Calculated properties

With r2SCAN+rVV10, we obtain for orthorhombic Au2SiS3 [Cmc21] a principal component of the electric field gradient at the gold site of -40.1 ×10²¹ V/m², a (Vxx − Vyy)/Vzz at the Au site of 0.39, an Au quadrupolar coupling magnitude of 531 MHz and a highest Au NQR frequency of 272 MHz.
With r2SCAN+U, we obtain for T′-type Ni2La3O6 an elastic stiffness C11 of 256 GPa, an elastic stiffness C12 of 140 GPa, an elastic stiffness C13 of 65.0 GPa, an elastic stiffness C33 of 229 GPa, an elastic stiffness C44 of 33.7 GPa and an elastic stiffness C66 of 115 GPa.
With r2SCAN meta-GGA, we obtain for the 193Ir Mössbauer spectrum of La2IrGa10 [I4/mmm] an Ir quadrupole splitting of 0.83 mm/s, a principal component of the electric field gradient at the iridium site of 5.39 ×10²¹ V/m² and a (Vxx − Vyy)/Vzz at the Ir site of 0.00.
Calculations on rhombohedral Zn2AuMgY4 [R-3m] with r2SCAN meta-GGA yield a principal component of the electric field gradient at the gold site of 13.5 ×10²¹ V/m² and a (Vxx − Vyy)/Vzz at the Au site of 0.00.
Calculations on rhombohedral BaHgSe2O8 [R-3] with r2SCAN meta-GGA yield a principal component of the electric field gradient at the mercury site of -3.32 ×10²¹ V/m² and a (Vxx − Vyy)/Vzz at the Hg site of 0.00.
Calculations on Ti at the Nb position in orthorhombic NbOF3 [Cmcm] (in the growth that favours it most) with r2SCAN+rVV10 with HSE06 band edges (remark: further charges may be stable) yield a defect formation energy of the 0 charge state for EF at the valence band edge of 2.10 eV and a defect formation energy of the -1 charge state for EF at the valence band edge of 3.61 eV.
Calculations on orthorhombic CaFe3Si2O9H [Pnma] with r2SCAN+U shifted to the HSE06 gap yield a direct-transition absorption coefficient α(589 nm) of 18 per μm.
Calculations on holes in monoclinic Bi2SiO5 [C2/c] with r2SCAN + SOC (remark: The holes are so heavy that they may hop rather than move in bands, which the calculation assumes) yield a Seebeck coefficient at 300 K and a carrier concentration of 1e+21 cm⁻³ of 163 μV K⁻¹.
Calculations on Pm-3m CuAu3(111) on R-3m Ge4As2Te7(0001) with r2SCAN+rVV10 with HSE06 band edges (remark: this method failed a lab check: a barrier's change between two metals on one substrate) yield a φBn of 0.07 eV.
Calculations on monoclinic CrNaRb2I6 [C2/m] with r2SCAN+U+rVV10 yield a spacing between the uppermost valence band and the next one of like spin of 0.00 eV.
Calculations on tetragonal Sm4PmN5 [I4] with r2SCAN meta-GGA yield a heat of formation of -1.72 eV/atom.
With r2SCAN meta-GGA, we obtain for tetragonal PdRh4Ni [P4/mmm] an AU of 0.38.